According to r2SCAN, LaMg8Al4 in I4/mmm has an E_f of -0.12 eV atom⁻¹.